zinc-blende ZnO; r²SCAN; reflectance at 589 nm: 12.93 %; refractive index at 589 nm: 2.053; extinction coefficient at 589 nm: 0.333; refractive index at 193 nm: 2.005; extinction coefficient at 193 nm: 0.386; vs experiment: ZnO (wurtzite, P63mc): refractive index 2.029 (one of two listed values)
NaCoRhF₆ (P312); HSE06; reflectance at 589 nm: 4.794 %; refractive index at 589 nm: 1.561; extinction coefficient at 589 nm: 0.000; refractive index at 193 nm: 1.677; extinction coefficient at 193 nm: 0.055
Sn7Si2C3 (P3m1); r²SCAN; reflectance at 589 nm: 60.67 %; refractive index at 589 nm: 2.521; extinction coefficient at 589 nm: 3.639; refractive index at 193 nm: 1.253; extinction coefficient at 193 nm: 1.995
WCo₄Ti₅ (P4/mmm); r²SCAN (remark: doubtful: the cells may be in different spin or electronic states, so their differences needn't come from the stated change); reflectance at 589 nm: 52.36 %; refractive index at 193 nm: 0.845
V₃Mo₅ (P4/mmm); PBEsol; reflectance at 589 nm: 57.33 %; refractive index at 193 nm: 0.830
MgHg₅Se₆ (R32), on the lattice of MgPb5Se6; r²SCAN; reflectance at 589 nm: 38.27 %; refractive index at 589 nm: 3.167; extinction coefficient at 589 nm: 1.778; refractive index at 193 nm: 1.769; extinction coefficient at 193 nm: 1.457
CaFe₇O₁₂ (Im3̄), on the lattice of CaZn7O12; r²SCAN (remark: doubtful); reflectance at 589 nm: 33.38 %; refractive index at 589 nm: 3.224; extinction coefficient at 589 nm: 1.232; refractive index at 193 nm: 1.265; extinction coefficient at 193 nm: 1.079
Pt₂NiAl₃ (P4/mmm); r²SCAN; reflectance at 589 nm: 40.06 %; refractive index at 589 nm: 2.194; extinction coefficient at 589 nm: 2.107; refractive index at 193 nm: 2.047; extinction coefficient at 193 nm: 1.768
ordered In₀.₅Ga₀.₅Al₄As₂Bi₃ (Pm); r²SCAN; reflectance at 589 nm: 39.59 %; refractive index at 589 nm: 4.133; extinction coefficient at 589 nm: 1.009; refractive index at 193 nm: 0.951; extinction coefficient at 193 nm: 2.308
Ru₂Pd₃Pt₃ (C222); r²SCAN; reflectance at 589 nm: 76.47 %; refractive index at 589 nm: 2.633; extinction coefficient at 589 nm: 5.617; refractive index at 193 nm: 0.913; extinction coefficient at 193 nm: 1.698
In₂Al₂NAs₃ (P3m1), on the lattice of In2Ga2NAs3; r²SCAN; reflectance at 589 nm: 29.22 %; refractive index at 589 nm: 3.311; extinction coefficient at 589 nm: 0.357; refractive index at 193 nm: 1.512; extinction coefficient at 193 nm: 2.498
Ga3Al3N4As2 (P3m1), on the lattice of Ga3Al3N4P2; r²SCAN (remark: doubtful); reflectance at 589 nm: 16.30 %; refractive index at 589 nm: 2.342; extinction coefficient at 589 nm: 0.154
Rb2In2PbSn (P4mm); TM (remark: doubtful); reflectance at 589 nm: 44.36 %; extinction coefficient at 589 nm: 2.238
YbFCl (P4/nmm), at 3 GPa; Hartree-Fock; reflectance at 589 nm: 4.473 %; refractive index at 589 nm: 1.536; extinction coefficient at 589 nm: 0.000; refractive index at 193 nm: 1.576; extinction coefficient at 193 nm: 0.000
Ba₂LiAg₃Al₄ (P4̄m2); r²SCAN; reflectance at 589 nm: 65.39 %; refractive index at 589 nm: 1.441; extinction coefficient at 589 nm: 3.271; refractive index at 193 nm: 0.888; extinction coefficient at 193 nm: 1.650
BaBiO3 (Pm-3m), at 6 GPa; PBEsol; reflectance at 589 nm: 2.895 %; refractive index at 589 nm: 1.402; extinction coefficient at 589 nm: 0.076; refractive index at 193 nm: 2.383; extinction coefficient at 193 nm: 1.102
NiAs-type BaO, on the lattice of RaO; HSE06+BSE; reflectance at 589 nm: 13.90 %; refractive index at 589 nm: 2.189; vs experiment: unstrained BaO (rock-salt, Fm-3m): refractive index 1.98 (at 589 nm)
MoBiF₆ (R3̄); HSE06; reflectance at 589 nm: 6.180 %; refractive index at 589 nm: 1.662; extinction coefficient at 589 nm: 0.000; refractive index at 193 nm: 1.870; extinction coefficient at 193 nm: 0.019
CdCu2ZnO4 (Pmmm); rev-vdW-DF2; reflectance at 589 nm: 22.79 %; refractive index at 589 nm: 1.914; extinction coefficient at 589 nm: 1.194; refractive index at 193 nm: 1.325; extinction coefficient at 193 nm: 1.248
RbGeO (I4/mmm); r²SCAN; reflectance at 589 nm: 90.12 %; refractive index at 589 nm: 0.072; extinction coefficient at 589 nm: 1.327; refractive index at 193 nm: 1.694; extinction coefficient at 193 nm: 1.345
Ru₂RhNi₂Ga₅ (R3̄m), +0.5% uniaxial strain along [0001]; PBEsol; reflectance at 589 nm: 47.63 %; refractive index at 589 nm: 2.868; extinction coefficient at 589 nm: 2.635; refractive index at 193 nm: 2.467; extinction coefficient at 193 nm: 2.455
TiSe (Pnma), -1.2% biaxial strain in the (001) plane; LAK; reflectance at 589 nm: 47.14 %; refractive index at 589 nm: 2.920; extinction coefficient at 589 nm: 2.594; refractive index at 193 nm: 2.253; extinction coefficient at 193 nm: 2.023
TlSrF₃ (Pm3̄m), on the lattice of TlYbF3; HSE06+BSE; reflectance at 589 nm: 9.442 %; refractive index at 589 nm: 1.887
Al4S4SeTe (C2/m), on the lattice of Ga4S4SeTe; PBEsol; reflectance at 589 nm: 45.82 %; refractive index at 589 nm: 3.700; extinction coefficient at 589 nm: 2.286; refractive index at 193 nm: 1.733; extinction coefficient at 193 nm: 2.299
Nb8Ta3AlMo4 (Pm-3m); r²SCAN; reflectance at 589 nm: 60.18 %; refractive index at 193 nm: 1.001; extinction coefficient at 193 nm: 3.043
MgZn5S6 (C222), -1% uniaxial strain along [001]; M05; reflectance at 589 nm: 13.73 %; refractive index at 589 nm: 2.177; extinction coefficient at 589 nm: 0.000; refractive index at 193 nm: 3.049; extinction coefficient at 193 nm: 0.704
Ta3C (Cmcm), on the lattice of V3C; PBEsol; reflectance at 589 nm: 56.29 %; refractive index at 589 nm: 3.592; extinction coefficient at 589 nm: 3.433; refractive index at 193 nm: 2.301; extinction coefficient at 193 nm: 2.376
La₄NbZrO₁₀ (Amm2); rMS-RPBEl; reflectance at 589 nm: 9.182 %; refractive index at 589 nm: 1.858; extinction coefficient at 589 nm: 0.124; refractive index at 193 nm: 2.245; extinction coefficient at 193 nm: 1.071
ordered Ge₀.₅Sn₀.₅Te (P4/mmm); PBEsol; reflectance at 589 nm: 74.32 %; refractive index at 589 nm: 3.322; extinction coefficient at 589 nm: 5.750; refractive index at 193 nm: 1.513; extinction coefficient at 193 nm: 2.129
TiWPd₂Si₂ (P2₁/m); r²SCAN; reflectance at 589 nm: 52.39 %; refractive index at 589 nm: 3.355; extinction coefficient at 589 nm: 3.037; refractive index at 193 nm: 1.881; extinction coefficient at 193 nm: 2.132
CoTi₃Cu₄ (P4mm), +3.6% shear strain between [110] and [001]; PBEsol; reflectance at 589 nm: 62.91 %; refractive index at 589 nm: 2.676; extinction coefficient at 589 nm: 3.918; refractive index at 193 nm: 1.069; extinction coefficient at 193 nm: 1.995
Ni7SiAs2 (I4/mmm); r²SCAN; reflectance at 589 nm: 63.47 %; refractive index at 589 nm: 2.275; extinction coefficient at 589 nm: 3.767; refractive index at 193 nm: 1.661; extinction coefficient at 193 nm: 1.821